Simulation summary

According to HSE06-D3(BJ)//r²SCAN+rVV10 with a ωB97M-V cluster correction, the etch step (*Si)(*SiH)2SiH + HF(g) + NH3(g) → (*Si)(*SiH)2SiF + H2(g) + NH3(g) (HF replacing H, with NH3 as the proton's relay) on Si(110), with one H on each top Si atom (1.25 nm² cell) (remark: not checked against measurements) has a combined adsorption energy E_ads of both molecules in the pre-reaction complex (negative if favourable) of -0.81 eV, an energy of the separated products relative to the separated reactants of -0.93 eV, an energy change on forming the adsorbed products from the separated reactants of -1.18 eV and a total desorption energy of the two gaseous products of 0.25 eV.
According to r²SCAN on HSE06 geometries, interstitial F next to interstitial F in α-quartz SiO2 [P3221] (charge -1, spin 1/2, about C1 symmetry, nucleus: Si with 2 F at 1.66 to 1.70 Å and 4 O at 1.68 to 1.85 Å, 1.85 Å from the atom with the most spin) (remark: this charge is never the stable one; HSE06, which gave the structure, may spread the hole too far) has an integrated spin magnetization in the atom's Voronoi volume of -0.011 electrons.
At the RPBE//rev-vdW-DF2 level, the reaction Ir(MeCp)(chd)(g) + 63/4 O2(g) → Ir(s) + 12 CO2(g) + 15/2 H2O(g) (chd: 1,3-cyclohexadiene) (remark: this method missed its lab check, putting depositions too far uphill) shows an electronic contribution to the reaction energy of -65.16 eV, a ΔG_rxn (200 °C, each gas at 1 bar) of -66.39 eV, a ΔG_rxn (300 °C, each gas at 1 bar) of -66.73 eV and a ΔG_rxn (400 °C, each gas at 1 bar) of -67.08 eV.
At the CCSD(T)//PBE0-D3(BJ) level, the gas-phase reaction Bi(NMe2)3 + HF → BiF(NMe2)2 + HNMe2 (remark: not checked against measurements) shows a reaction enthalpy change, ΔH_rxn (298 K) of -55.8 kJ mol⁻¹.
According to HSE06 on r²SCAN geometries, an O atom (bonded to 2 Ga and 2 Zn; to 1 Ga and 2 Zn without the defect; 2.93 Å from the defect) at an O vacancy (charge +2; the missing O was bonded to 2 Ga and 1 Zn; nearest metals Zn at 1.8 Å, Ga at 2.2 Å, Ga at 2.3 Å, Zn at 2.9 Å and Zn at 3.4 Å) in a-InGaZnO4 (remark: such values missed their lab check; a learned potential made the glass) has an electric quadrupole coupling constant C_Q of the O-17 nucleus of -2.76 MHz.
According to optB88-vdW//rev-vdW-DF2, N2H4/Mo(111) (remark: the same calculation in rev-vdW-DF2 missed its lab check on binding energies) has a ΔG of adsorption at 200 °C and a pressure of 10 Pa, harmonic adsorbate model of -0.20 eV, a ΔG of adsorption at 300 °C and a pressure of 10 Pa, harmonic adsorbate model of 0.05 eV and a ΔG of adsorption at 400 °C and a pressure of 10 Pa, harmonic adsorbate model of 0.30 eV.
According to r2SCAN, an In atom (bonded to 4 O and 1 H; to 5 O without the defect; 1.60 Å from the defect) at an O vacancy holding one H (charge +1; as H on metal; the missing O was bonded to 3 In; nearest metals In at 1.6 Å, In at 2.2 Å, In at 2.4 Å, In at 3.1 Å and In at 3.8 Å) in a-In2O3 (remark: not checked against measurements; a learned potential made the glass; includes a lasting rearrangement of the glass; without the cell's charged background, about 0.2 eV higher per unit of positive charge; with the core hole its sign may differ) has an In 1s binding energy shift without final-state effects, relative to the In average in the defect-free film of 0.26 eV and a ΔEB(In 1s, initial state) with respect to the same site in the defect-free cell of 0.41 eV.
At the PBEsol level, polar Pca2₁ orthorhombic HfO2 ((001) film, biaxial strain ε = -3%, uniform switching, oxygen passing through the cation planes via the Pbcm structure) (remark: not checked against measurements) shows a ΔEsw (switching barrier) of 158.9 meV per formula unit and a switched charge density along c divided by two (Ps) of 66.3 μC/cm2.
At the transition-state theory on r²SCAN on r²SCAN+rVV10 geometries level, one HF molecule in organosilicate glass (SiCOH) with CH2 as a quarter of its bridges (modelled as Si32C16O48H32) (remark: not checked against measurements; the glass is a bond-switching model; uncertain by an order of magnitude or more; a real film may be far more permeable) shows a dilute-gas permeability at 200 °C (log10 of the value in mol/(m s Pa), median of 5 cells) of -14.9 and a dilute-gas permeability at 400 °C (log10 of the value in mol/(m s Pa), median of 5 cells) of -14.9.
According to LAK on r²SCAN geometries, an In atom (bonded to 5 O at 2.03 to 2.21 Å) in amorphous In-Ga-Zn oxide (In:Ga:Zn = 4:2:3) (defect-free, quenched sample 5) (remark: such values missed their lab check, which had only other elements; a learned potential made the glass) has a ¹¹⁵In nuclear quadrupole coupling constant (C_Q) of -219 MHz.
According to LDA, wurtzite Al0.67Sc0.33N alloyed with Y at 12.5% of the cation sites (σ = 0, single SQS configuration, Al26Sc16Y6N48) has a c-axis longitudinal acoustic velocity with piezoelectric stiffening of 7.88 km s⁻¹.
According to optB88-vdW on rev-vdW-DF2 geometries, an ordered monolayer of the phosphonic acid C6H7O3P (R-PO(OH)2 → RPO3H* + ½ H2, R = phenyl) on pristine (111) facet of Au (4.58 molecules/nm², 2 per cell) (remark: this kind of calculation missed its lab check; such changes were mostly too negative; noisy by about 0.05 eV; without the herringbone reconstruction) has a change in work function after coating (Δφ) of -1.21 eV.
According to PBEsol ΔSCF on r²SCAN+rVV10 geometries, a Hf atom (in Cl3Hf; bonded to 3 Cl, and to 3 O of the surface) of the adsorbed product of the step O-H* + HfCl4 → O-HfCl3* + HCl on (-111)-oriented monoclinic ZrO2 after surface hydroxylation (4.5 × 10¹⁴ OH/cm² in bridging sites) (at a coverage of 0.75/nm²) (remark: not checked against measurements; the product may have lower forms; less sure for a transition metal in a compound) has a hafnium 4f7/2 core-electron binding energy shift (ΔCEBE) from Hf bonded to 4 Cl in gaseous HfCl4 of -2.91 eV.
At the transition-state theory on CCSD(T)//PBE0-D3(BJ) with Lindemann falloff level, the gas-phase reaction Al(CH3CH(CH2)CH3)2(Me-amd) → Al(CH3NC(CH2)NCH3)(CH3CH(CH2)CH3) + CH3CH(CH3)CH3 (Me-amd: N,N'-dimethylacetamidinate) (remark: the same calculation in ωB97M-V missed its lab check on main-group rates) shows a lg(k/s⁻¹) at 300 °C in 100 Pa of N2 of -11.6.
According to B3LYP-D4/C-PCM, the third transition state in the aqueous cleavage of the Si-O bond of SiF3-OSi(OH)F2 (a cluster model of SiO2) by HF with H3O⁺ (3 further explicit waters, etchant at 1 mol/L, its parts already together, associative path; at this point: H transfer) has a length of the Si–O bond to the leaving group of 1.845 Å and a magnitude of the unstable-mode frequency of 383 cm^-1.
According to RPBE//rev-vdW-DF2, the reaction Co(acac)3* + H* → Co(acac)2* + Hacac* on Co/Si-terminated CoSi(100) (Hacac: acetylacetone (enol), acac: acetylacetonate) (remark: the saddle is only one stage's, and another may be higher; DFT didn't follow the whole path) has an E_act vs. separately adsorbed reactants of 1.01 eV.
According to rev-vdW-DF2, the reaction Ru(Me-amd)2(CO)2* → Ru(Me-amd)2(CO)* + CO* on Ru(0001) precovered with 10.1 H per nm² (1.59 nm² cell, Me-amd: N,N'-dimethylacetamidinate) (remark: this method missed its lab check on clean surfaces' barriers; the search may have missed a lower arrangement of the layer; any barrier to entering the layer is left out) has a TS energy vs. gas-phase reactant of -2.69 eV.
At the PBE0-D3(BJ)//ωB97X-D3(BJ) level, gaseous IrBr3⁺ (quartet, cation of: iridium tribromide) (remark: a ground state's spin is unsure) shows a ΔEel(quartet → doublet) of 0.05 eV.
At the transition-state theory on RPBE with PBEsol's prefactor level, Pt_1 on Pd(111) (remark: the same calculation in r2SCAN+rVV10 missed its lab check on barriers; the slab's magnetism may be an artefact) shows a site-to-site jump frequency per path along the easiest direction at 25 °C of 9.3e+09 s⁻¹, a site-to-site jump frequency per path along the easiest direction at 100 °C of 2.7e+10 s⁻¹ and a site-to-site jump frequency per path along the easiest direction at 250 °C of 9e+10 s⁻¹.
At the optB88-vdW//rev-vdW-DF2 level, atomic I adsorbed on Si-terminated C54-TiSi2(111) precovered with 8.8 Br per nm² (1.36 nm² of surface per periodic cell) (remark: the same calculation in rev-vdW-DF2 missed its lab check on clean surfaces; the surface itself rearranges; the layer has a lower arrangement that the search missed; the search may have missed a lower arrangement of the layer; may include a further rebuilding of the surface; the layer is metastable) shows an adsorption energy (negative values indicate binding) of -1.81 eV and a coverage-induced change in adsorption energy from the clean surface (positive if weaker) of 0.63 eV.
According to optB88-vdW//rev-vdW-DF2, *AlH(CH3)F → *AlHF + *CH3 on the Al-terminated (110) facet of Al3Ta (remark: this method puts whole depositions too far uphill) has a reaction energy at infinite separation of the adsorbed species of 0.75 eV.
At the LAK ΔSCF on r²SCAN geometries level, an In atom (neighbours O at 2.10, 2.12, 2.13, 2.31 and 2.41 Å; H at 1.82 Å; nearest metal Zn at 3.11 Å; 1.82 Å from the defect) at interstitial H (charge -1; as H on metal; nearest metals In at 1.8 Å, In at 2.0 Å, In at 2.9 Å, In at 2.9 Å and In at 3.0 Å) in a-In-Zn-O (cation ratio In:Zn = 1:1) (remark: not checked against measurements; a learned potential made the glass; usually not the lowest form at this charge; without the cell's charged background, about 0.2 eV higher per unit of positive charge) shows a XPS chemical shift ΔEb of the In 3d level relative to its mean in the defect-free film of -0.43 eV.
At the a mean-field microkinetic model on rev-vdW-DF2 (worse than guessing on published processes) level, thermal ALD of CuAl2 on Al-terminated θ-CuAl2(001) from Cu(hfac)(vtms), then Al(C2H5)3 (doses: 10 Pa for 2 s then 100 Pa for 10 s, with 5 s purges, hfac: hexafluoroacetylacetonate, vtms: vinyltrimethylsilane, SiC5H12) (remark: this model missed its lab check; the model has no sink for the precursor's carbon, so any that stays limits growth; saturation is unsure, as dense layers rebuild the surface; no growth of CuAl2, with solid C favoured; that may be false, as this functional puts deposition too far uphill) shows a net Al GPC at 200 °C of 0.00 atoms/nm² and a net Cu GPC at 200 °C of 0.00 atoms/nm².
At the r2SCAN level, hydrogen trapped by the phosphorus vacancy in MoP (molybdenum phosphide) [#187] (H coordination: 3 Mo + 1 P) shows a net Bader charge of hydrogen of -0.38 e and a QTAIM atomic basin volume of H of 5.5 Å³.